Simulation summary

Task: estimate the r2SCAN+rVV10 result for a vacuum-separated Hf0.5Zr0.5O2 (110) slab containing 2 cation planes and constructed from the tetragonal structure (space group P42/nmc) (indexed on a 3.6 × 3.6 × 5.2 Å cell, Hf and Zr in alternate planes, in-plane lattice relaxed, with areas as cut, bare, held to its symmetry) (remark: not checked against measurements; the film left that phase as it relaxed, and what it became depends on the search).
Answer: interlayer spacing between cation layers 1 and 2 (numbered from the surface, averaged over both faces) 2.591 Å

Q: What does DFT-PBEsol give for the band of the scissor of SiH2 bonded to Ge and Si (mixed with the antisymmetric deformation of SiH3 bonded to Si; one mode per cell) at the reacting site after the step Si2H6(g) → Si2H5* + H* (at neighbouring atoms of two dimers in one row (bare Ge and bare Ge)) on Ge(001)-2×1 surface without adsorbates (supercell cross-section 2.6 nm²) (remark: the product may have lower forms)?
A: The harmonic vibrational frequency is 856 1/cm.

Task: estimate the rev-vdW-DF2 result for CH3CH2CH adsorbed on the (010) surface of ScSi with mixed Sc/Si termination (lattice parameters c < a < b) (remark: this method missed its lab check).
Answer: energy of formation from CH4(g) and H2(g) 2.36 eV

Q: What does r2SCAN with HSE06 band edges give for an interstitial W atom in 4H-carborundum (P6_3mc) (at the chemical-potential limit giving the lowest formation energy, Δμ(W) = -0.15 eV (elemental reference)) (remark: a lower state may be missing; the defect may not keep this charge in a larger cell; an unsure finite-size correction; not checked against measurements)?
A: The formation energy (charge +5, Fermi level at VBM) is 6.76 eV.